Simulation summary

When the band of the antisymmetric N-C stretch of CH3 bonded to N (2 modes per cell) at the reacting site after the step Hf-O-H* + Hf(NMe2)4 → Hf-O-Hf(NMe2)3* + HNMe2 (earlier: HfCl4 binds at O-H and loses Cl as HCl, then H2O replaces the grafted group's Cl with OH, releasing HCl (three times)) on (101) surface of α-cristobalite SiO2 with 4.9 Q³ silanols/nm² (simulation cell of 1.6 nm²) is calculated with rev-vdW-DF2 (remark: such values missed their lab check in r2SCAN+rVV10; the product may have lower forms), the harmonic freq. (intensity-weighted avg.) is 1148 cm⁻¹.